Computed values

r2SCAN run on Ca0.75Sr0.25Rh2Ge2 (space group I4/mmm), random alloy finished: formation energy = -0.86 eV atom⁻¹